DFT results

1. Hf2N2S in No. 71, electrons in the conduction band: HSE06 + spin-orbit coupling maximum power factor divided by relaxation time at 300 K 17 ×10¹⁰ W/(m K² s), maximum power factor divided by relaxation time at 600 K 51 ×10¹⁰ W/(m K² s), maximum power factor divided by relaxation time at 900 K 86 ×10¹⁰ W/(m K² s)
2. Sr3(BO3)P in No. 194, hole-type charge carriers: r2SCAN + spin-orbit coupling maximum power factor divided by relaxation time at 900 K 56 ×10¹⁰ W/(m K² s)
3. Bi2ZnF8 in C2/m, holes: HSE06 + spin-orbit coupling maximum power factor divided by relaxation time at 300 K 14 ×10¹⁰ W/(m K² s), maximum power factor divided by relaxation time at 600 K 25 ×10¹⁰ W/(m K² s), maximum power factor divided by relaxation time at 900 K 33 ×10¹⁰ W/(m K² s)
4. BaCaAlF7 in P2/c, electrons: r2SCAN + spin-orbit coupling maximum power factor divided by relaxation time at 300 K 3.1 ×10¹⁰ W/(m K² s), maximum power factor divided by relaxation time at 600 K 8.1 ×10¹⁰ W/(m K² s), maximum power factor divided by relaxation time at 900 K 14 ×10¹⁰ W/(m K² s)